We ran HSE06 hybrid DFT on Cs4Na3CaSbTe3 (space group P21/m) and found that its calculated bandgap is 2.39 eV. When ilmenite sodium antimonate (space group R-3) is calculated with HSE06 hybrid DFT, the calculated bandgap is 4.76 eV. Measurements on it find a band gap of 3.6 eV (ilmenite). When Ba<sub>6</sub>Mg<sub>19</sub>Al<sub>4</sub> (space group I4/mmm) is calculated with r2SCAN meta-GGA, the calculated bandgap is 0.00 eV. We ran HSE06 hybrid DFT on thorium ditelluride (space group P-3m1) and found that its calculated bandgap is 1.91 eV. When WReCo<sub>2</sub>B<sub>2</sub> (space group Pmn2<sub>1</sub>) is calculated with r2SCAN meta-GGA, the calculated bandgap is 0.00 eV. We ran HSE06 hybrid DFT on Ba<sub>3</sub>PtZrSe<sub>2</sub>S<sub>4</sub> (space group Cc) and found that its calculated bandgap is 2.22 eV. We ran evGW0 on potassium sulfide (space group Amm2) and found that its calculated bandgap is 4.45 eV. We ran GW (G0W0@r2SCAN) on SrCa2GeS4 (space group Cm) (start: r²SCAN) and found that its calculated bandgap is 2.32 eV. When CaCdTe2 (space group R-3m) is calculated with G0W0 with spin-orbit coupling, the calculated bandgap is 2.36 eV. When TlPa<sub>3</sub>O<sub>8</sub> (space group R-3m) is calculated with r2SCAN+rVV10, the calculated bandgap is 2.61 eV. We ran HSE06 hybrid DFT on Cu<sub>2</sub>BeHfTe<sub>4</sub> (space group I-4) (spin-paired calculation) and found that its calculated bandgap is 1.63 eV. We ran HSE06 hybrid DFT on Cs₂AuN₃ (space group P4/mbm, No. 127) and found that its calculated bandgap is 3.29 eV.